Calculations on W diffusion along the Σ17 (530)[001] symmetric tilt grain boundary in bcc Mo with RPBE (remark: the same calculation in r2SCAN missed its lab check; may depend on the cell's width) yield an activation energy difference relative to bulk diffusion, along the easiest direction of -1.71 eV and a ΔQ + E_seg for the direction of lowest activation energy, with ΔQ = Qgb − Q_bulk of -1.70 eV.
Calculations on Ti diffusion along the fcc-Rh (001) Σ5 twist grain boundary with RPBE (remark: the same calculation in r2SCAN missed its lab check; may depend on the cell's width) yield an activation energy difference relative to bulk diffusion, along the easiest direction of -1.69 eV and a ΔQ + E_seg for the direction of lowest activation energy, with ΔQ = Qgb − Q_bulk of -1.83 eV.